compound; symmetry; functional; result
Rb₃Bi(AsO₄)₂; P3̄m1, #164; r2SCAN shifted to the HSE06 gap; "refractive index at long wavelengths 1.78; electronic permittivity 3.18; refractive index at 589 nm 1.82; birefringence at long wavelengths 0.020; birefringence at 589 nm 0.021; Abbe number 32"
Ba₃Sc₂UO₉; P3̄m1, #164; r2SCAN shifted to the HSE06 gap; "refractive index at long wavelengths 2.02; electronic permittivity 4.10; refractive index at 589 nm 2.07; birefringence at long wavelengths 0.003; birefringence at 589 nm 0.004; Abbe number 32"
K₂AgU₂Se₆; C2/m, #12; r2SCAN+rVV10 shifted to the HSE06 gap; "refractive index at long wavelengths 3.21; electronic permittivity 10.3; refractive index at 589 nm 2.66; birefringence at long wavelengths 1.771; birefringence at 589 nm 0.234; onset of direct absorption at 1 per μm 0.48 eV"
C₁₇H₁₅BrO₄; P1̄, #2; r2SCAN+rVV10 shifted to the HSE06 gap; "refractive index at long wavelengths 1.73; electronic permittivity 3.01; refractive index at 589 nm 1.78; birefringence at long wavelengths 0.262; birefringence at 589 nm 0.300; Abbe number 24"